Simulation summary

crystal, symmetry, theory, remark, result
ThOHI, R-3m, r2SCAN+D3(BJ), -, hole mass (harmonic mean over directions) 1.154 m_e
rubidium tin hydride (Rb2SnH6), Fm-3m, r²SCAN, -, hole mass (harmonic mean over directions) 1.090 m_e
Na2CdSnBr6, R3, r²SCAN, -, hole mass (harmonic mean over directions) 1.361 m_e; shear modulus (Hill average) 8.59 GPa; Young's modulus (Hill average) 23.08 GPa; elastic constant C11 34.37 GPa; elastic constant C12 18.08 GPa
NaMgAsO4, I-4, LDA, doubtful, hole mass (harmonic mean over directions) 7.364 m_e
ordered Ga0.6Al0.4P0.2As0.8, R3m, WC, -, hole mass (harmonic mean over directions) 0.164 m_e
ordered Ba2NBr0.5I0.5, R-3m, BEEF-vdW, -, hole mass (harmonic mean over directions) 1.853 m_e
yttrium tin selenide (Y2SnSe4), C2/m, TASK, -, hole mass (harmonic mean over directions) 0.481 m_e
MgSiAsP, I212121, GGA-PBEsol, -, hole mass (harmonic mean over directions) 0.281 m_e; shear modulus (Hill average) 29.34 GPa; Young's modulus (Hill average) 76.99 GPa; Poisson's ratio (Hill average) 0.312; longitudinal speed of sound in a polycrystal 5.989 km/s